Ti₆PdAu (space group Pm-3, No. 200), Cu_Pd, 1 of 4 replaced by MS-PBEl (remark: doubtful: it includes the strain energy of another functional's geometry) => substitutional energy 1.32 eV